Computed values

Mn2RhGe in P4/mmm | hybrid DFT (HSE06) (remark: without LO-TO splitting) | highest-frequency Γ mode without LO–TO splitting 259 cm-1